DFT results

crystal	symmetry	case	theory	remark	result
monoclinic hafnium dioxide	P21/c, no. 14	C–Mg defect pair (C_O–Mg_Hf), charge -1, spin 1/2, on the O site with 3 Hf at a mean 2.08 Å, about C1 symmetry, nucleus: O with 4 Hf at 2.15 to 2.22 Å, 2.65 Å from the atom with the most spin	DD-PBE0 on HSE06 geometries	this charge is never the stable one; the sign means little, as η is near 1	C_Q(¹⁷O) 0.94 MHz
α-aluminium oxide	-	Al-site Li, charge -1, spin 1/2, about C1 symmetry, nucleus: O with 3 Al at 1.79 to 1.90 Å and 1 Li at 1.90 Å, 2.95 Å from the atom with the most spin	r²SCAN on HSE06 geometries	-	C_Q(¹⁷O) 2.81 MHz; Voronoi spin population of the atom 0.030 electrons